With HSE06, we obtain for monoclinic HgPu(PO$_{4}$)$_{2}$ (space group C2/m) a calculated VBM–CBM gap of 2.93 eV.
Calculations on Ge4Se3S (space group Pmn21) with r2SCAN shifted to the HSE06 gap yield a RI (long-wavelength limit) of 4.49, an ε$_{∞}$ of 20.1, a real refractive index (589 nm) of 5.84, an optical birefringence (λ → ∞) of 0.887, a birefringence at 589 nm of 1.841 and a direct-transition absorption onset at α = 1 × 10⁴ cm⁻¹ of 1.22 eV.